Simulation summary

amorphous SiO2 with a surface OH concentration of 4.1 × 10¹⁴ cm⁻², etch step (*O)Si(OH)3 + H2O(g) + H2O(g) → *OH + H2O(g) + Si(OH)4(g) (H2O breaking the last Si-O back bond, with a second H2O as the proton's relay; once the site has reacted with 1 H2O), Si site, starting Si-O bonds (Å): 1.61, 1.62, 1.63, 1.64, cell 1.45 nm² by r2SCAN+rVV10 (remark: one patch of a glass that a learned potential made; one site of one small amorphous model; the surface is metastable, as it has a lower form) -> zero-point correction to the activation barrier from the adsorbed state -0.06 eV, ΔZPE‡ (separated reactants → TS) 0.16 eV, zero-point correction to the co-adsorption energy of both molecules before reaction 0.21 eV, ZPVE correction to ΔE_rxn (separated products relative to separated reactants) -0.01 eV
AbC BaC-stacked ZrSSe on ZrSe2, with ZrSSe ordered S-Zr-Se from the bottom, site letters run upward, cations lowercase and anions uppercase, layers constrained to equal in-plane lattice constants by optB86b-vdW (remark: not checked against measurements) -> ΔV (top vacuum − bottom vacuum) -85.1 mV, interlayer shear frequency ωS in the rigid-layer model 13.7 1/cm, LB mode frequency (rigid-layer approximation) 33.6 1/cm
single oxygen vacancy near the interface between (100)-oriented orthorhombic Hf0.5Zr0.5O2 and the amorphous Al2O3 beneath it, layer: amorphous Al2O3, distance from interface 1: 5.1 Å, bonded atoms: 3 Al by TASK (remark: one site in one model; a nearby site is lower; a lower state of another sort isn't counted; a lower structure may be missing; the same calculation in HSE06 missed its lab check) -> Hubbard U of the defect level, U_eff, with q = +1 as the middle charge state -1.49 eV
cuprite (cuprous oxide), Mg at the Cu position next to Na at the Cu position, charge +1, atom: Cu with 2 O at 1.98 to 1.99 Å, 1 Cu at 2.37 Å and 1 Na at 2.57 Å, 2.6 Å from the defect by HSE06 ΔSCF on r2SCAN geometries (remark: such values missed their lab check, which had only other elements) -> Cu 2p XPS chemical shift relative to the defect-free host 0.33 eV
Sb at the Σ13 (431)[-111] symmetric tilt grain boundary in bcc Mo, one solute atom per 1.01 nm² by r2SCAN (remark: only its sign was checked against measurements) -> Rice-Wang strengthening energy per solute atom (positive = strengthening, negative = embrittling), solute left at its as-cleaved site -1.94 eV, ΔW_sep (solute at its as-cleaved surface site) -0.31 J m⁻²
an intermediate of the gas-phase ligand exchange PtCl2(CO)2 + GeH4 → PtHCl(CO)2 + GeH3Cl, singlet, whose only reacting bonds are the old Pt-Cl and the new Pt-H by PW6B95-D3(BJ)//ωB97X-D3(BJ) (remark: not checked against measurements) -> enthalpy minus the summed enthalpies of the isolated reactants, all at 298 K 33.9 kJ mol⁻¹
gaseous RhMe, name: methylrhodium by binary-encounter-Bethe (BEB) theory on G0W0 levels//ωB97X-D3(BJ) (remark: not checked against measurements; a ground state's spin is unsure) -> total ionization cross section at an incident electron energy of 50 eV 10.9 Å², total ionization cross section at an incident electron energy of 70 eV 11.3 Å², total ionization cross section at an incident electron energy of 100 eV 10.8 Å², total ionization cross section at an incident electron energy of 200 eV 8.63 Å², total ionization cross section at an incident electron energy of 500 eV 5.12 Å², total ionization cross section at an incident electron energy of 1000 eV 3.12 Å²
amorphous InGaZnO_x (In/Ga/Zn molar ratio 3/2/1), O atom (bonded to 1 In, 1 Ga and 1 Zn; 1.67 Å from the defect) at interstitial H (charge +1; as a hydroxyl; nearest metals Ga at 2.2 Å, Ga at 2.4 Å, Zn at 2.5 Å, In at 3.0 Å and In at 3.0 Å) by r2SCAN (remark: not checked against measurements; a learned potential made the glass; without the cell's charged background, about 0.2 eV higher per unit of positive charge; with the core hole its sign may differ) -> O 1s binding energy shift in the initial-state approximation, relative to the O mean in the pristine film 0.12 eV, initial-state contribution to the O 1s binding energy shift, referenced to the same atom with no defect present 0.32 eV